At the rev-vdW-DF2//r2SCAN+rVV10 level, the reaction O-H* + Y(MeCp)3 → O-Y(MeCp)2* + MeCpH (first ligand exchange) on SiO2(101) surface (α-cristobalite) bearing 4.9 OH/nm² as single silanols (1.63 nm² cell) (remark: r2SCAN+rVV10 missed its lab check on barriers) shows an activation barrier (from the adsorbed state) of 0.49 eV, a transition-state energy (relative to the separated reactants) of -0.70 eV, a reverse barrier (from the adsorbed products) of 0.78 eV and an overall barrier (largest rise from any state to a later one, desorption included) of 0.73 eV.

According to HSE06-D3(BJ)//r2SCAN+rVV10, the etch step (*Ge)(*Si)(*SiH)SiF + HF(g) + H2O(g) → (*Si)(*SiH)SiF2 + *GeH + H2O(g) (HF breaking the Si-Ge back bond, with H2O as the proton's relay; Ge in place of one of the site's Si neighbours) on silicon (100)-(2×1) with a single hydrogen on each dimer atom (1.18 nm² cell) (remark: r2SCAN+rVV10 missed its lab check on barriers; a higher saddle may lie on the way; the saddle covers only a later part of the step) has an activation barrier (from the adsorbed state) of 1.23 eV and a transition-state energy (relative to the separated reactants) of 0.44 eV.